r²SCAN+rVV10 gives LiSbBr6 (R-3) a crystal density of 4.46 g/cm³ and a cohesive energy of the solid of 2.40 eV atom⁻¹. r²SCAN predicts that ScRh4Al3 (I4/mmm) has a crystal density of 7.97 g/cm³, a cohesive energy of the solid of 5.73 eV atom⁻¹ and a DOS at the Fermi level of 0.228 per eV per atom.